Simulation summary

r2SCAN gives tetragonal La₂Ni₅P₅ (I4/mmm, #139) a net magnetic moment μ of 0.00 μ_B/atom.
r2SCAN predicts that SbB7O12 (P-1) has a net magnetic moment μ of 0.00 μ_B/atom.